Computed values

With r²SCAN+rVV10, we obtain for WAgCs2Br6 (Fm-3m) a magnetic moment of 0.00 Bohr magnetons per atom.
With r2SCAN meta-GGA, we obtain for Eu2(CO3)F2 (Fmm2) (remark: the magnetic order is undecided) a magnetic moment of 1.75 Bohr magnetons per atom.
Calculations on ReP3 (Pnma) with r2SCAN meta-GGA yield a magnetic moment of 0.00 Bohr magnetons per atom.
With r2SCAN meta-GGA, we obtain for PdAcGe3 (I4mm) a magnetic moment of 0.00 Bohr magnetons per atom.
With r2SCAN meta-GGA, we obtain for Sr2BN2(N3) (P4/mmm) a magnetic moment of 0.00 Bohr magnetons per atom.
With r2SCAN meta-GGA, we obtain for NiFe2V (F-43m) a magnetic moment of 0.82 Bohr magnetons per atom.
With r2SCAN meta-GGA, we obtain for VRh3 (Pm-3m) a magnetic moment of 0.00 Bohr magnetons per atom.
With r²SCAN+rVV10, we obtain for HgAgTeCl (P4/nmm) a magnetic moment of 0.00 Bohr magnetons per atom.
Calculations on Li8SiAs (R-3m) with DFT (PBE) yield a magnetic moment of 0.00 Bohr magnetons per atom.
With r2SCAN meta-GGA, we obtain for Mn2LiF6 (P42/mnm) a magnetic moment of 1.00 Bohr magnetons per atom.
Calculations on Os2Si3C (I-4m2) with r2SCAN meta-GGA yield a magnetic moment of 0.00 Bohr magnetons per atom.
With r2SCAN meta-GGA, we obtain for Ga2BeS4 (Pc) a magnetic moment of 0.00 Bohr magnetons per atom.
With r²SCAN+U+rVV10, we obtain for FeKCl4 (P21/m) a magnetic moment of 0.00 Bohr magnetons per atom.
With HSE06 hybrid DFT, we obtain for Cu2KRbF6 (P4/m) a magnetic moment of 0.00 Bohr magnetons per atom.
With r2SCAN meta-GGA, we obtain for Ni4ScY (F-43m) a magnetic moment of 0.00 Bohr magnetons per atom.
With r2SCAN meta-GGA, we obtain for Tl2FePd3S6 (P-3m1) a magnetic moment of 0.00 Bohr magnetons per atom.
With r²SCAN+rVV10, we obtain for Nb3Ru3Te8 (R3) (remark: the magnetic order is undecided) a magnetic moment of 0.00 Bohr magnetons per atom.
Calculations on FeBiO3 (Pcca) with r²SCAN+U yield a magnetic moment of 0.00 Bohr magnetons per atom. Measurements on FeBiO3 (perovskite) find a saturation moment per atom of 0.01 μB (in a saturating field, 5 K, weak ferromagnetism of canted antiferromagnet, epitaxial film, SQUID magnetometry).
Calculations on CrSi2O5 (Pmma) with r²SCAN+U yield a magnetic moment of 0.00 Bohr magnetons per atom.
With r2SCAN meta-GGA, we obtain for Be2SiO4 (R-3) a magnetic moment of 0.00 Bohr magnetons per atom.
With DFT (PBE), we obtain for BaS2O7 (P21/m) a magnetic moment of 0.00 Bohr magnetons per atom.
Calculations on Pt2Ti (Immm) with r2SCAN meta-GGA yield a magnetic moment of 0.00 Bohr magnetons per atom.
Calculations on Cs3Bi7 (R3) with DFT (PBE) yield a magnetic moment of 0.00 Bohr magnetons per atom.
Calculations on NiAs-type BaO with r²SCAN+rVV10 yield a magnetic moment of 0.00 Bohr magnetons per atom.
With r2SCAN meta-GGA, we obtain for CuY2As2 (P63/mmc) a magnetic moment of 0.00 Bohr magnetons per atom.
Calculations on SrHg2InTe4 (P222) with r2SCAN meta-GGA yield a magnetic moment of 0.00 Bohr magnetons per atom.
With r²SCAN+rVV10, we obtain for HfCCl8 (P-1) a magnetic moment of 0.00 Bohr magnetons per atom.
With DFT (PBE), we obtain for A15 AuV3 (Pm-3n) a magnetic moment of 0.24 Bohr magnetons per atom.
Calculations on FeNaO3 (Fd-3m) with DFT (PBE) yield a magnetic moment of 0.60 Bohr magnetons per atom.
Calculations on NiK2H7 (R-3m) with DFT (PBE) yield a magnetic moment of 0.00 Bohr magnetons per atom.
With r2SCAN meta-GGA, we obtain for AgBaF4 (Cmc21) a magnetic moment of 0.00 Bohr magnetons per atom.
With r2SCAN meta-GGA, we obtain for MnPd3S4 (P-43n) a magnetic moment of 0.00 Bohr magnetons per atom.